Simulation summary

Task: estimate the r²SCAN result for a Si dangling bond (backed by two Si and one Ge, a model of the Pb1 centre) near the interface of SiO2 on Si0.75Ge0.25(001) coherently strained to Si (1.0 Å into the Si0.75Ge0.25 from interface 1, total charge +1, reaction: Si-H + H in a bond of the channel → bare Si + H2) (remark: one path at one site in one model; an end point may not be fully relaxed; the same calculation in HSE06 missed its lab check).
Answer: E_saddle w.r.t. isolated dangling bond (q = 0) + H2(g) + hole at the Si0.75Ge0.25 VB edge 1.06 eV and final-state energy relative to the isolated neutral dangling bond, gas-phase H2 and a hole at the Si0.75Ge0.25 VBM 0.53 eV